First-principles data

the mean of r2SCAN and BEEF-vdW predicts that O* on +2%-strained Mo_ML/W/Mo(110) has an O adsorption energy at 1/4 ML coverage of -4.31 eV, an adsorption energy E_ads of the O added between 1/4 and 1/2 ML of -4.05 eV and an energy to exchange the top two layers with adsorbed oxygen of 0.12 eV per atom.

HSE06+SOC gives As_Ge at the a-Ti0.33(Si,Ge)0.67/Si0.5Ge0.5 contact (plane 3, site 3, 3 Ge + 1 Si neighbours, sample 3) a segregation energy with respect to a bulk site of -0.47 eV and an electron Schottky barrier shift Δφ_Bn of -0.847 eV.

r2SCAN (VASP, relaxed, k points: 4) gives the B dopant occupying Si site 1 in plane 1 of an amorphous Ti0.50Si0.50 contact to Si (1 Ti and 4 Si nearest neighbors, sample 23) a segregation energy with respect to a bulk site of -0.66 eV, an electron Schottky barrier shift Δφ_Bn of 0.125 eV and an added volume ΔV from the dopant of -7.85 Å³.

r2SCAN gives S for Si in plane 3 (site 2, with 4 Si as neighbours) at a contact of amorphous Ni0.50Si0.50 on Si, sample 4 an added volume ΔV from the dopant of 2.15 Å³, a post-dopant-removal residual energy of -4e-05 eV and an abs(ΔV) remaining after removal of the dopant of 0.29 Å³.

PET-MAD (a learned potential, repeats: 2x2x1) predicts that Si hopping along O-Si⁴⁺-O at a Si(110)/SiO2 interface, model B (around 9: Si-O-Si 130° and 122°) has a formation energy referenced to the atom in crystalline Si of 3.69 eV.

ωB97M-V (PySCF, def2-TZVPD) predicts that H3Si-NH2 bond activation by insertion of BF has an energy barrier of the insertion reaction of 24.03 kJ mol⁻¹.

HSE06 gives gallium diffusion via Si⁰–Si²⁺–O in Si(110)/SiO2 interface model A (entry 40, d(Si–Si) = 2.33 Å, ∠Si–O–Si = 145°) a formation energy referenced to the atom in crystalline Si of 2.34 eV, a reaction energy of the hop of -0.610 eV and a hopping barrier of 0.2 eV.

HSE06 (VASP, on relaxed structures, repeats: 2x1x1) gives oxygen diffusing via Si⁰–Si³⁺–O at the SiO2/Si(111) interface (model E, entry 33, Si–Si bond length 2.43 Å, Si–O–Si bond angle 131°) a formation energy referenced to the atom in crystalline Si of -2.01 eV.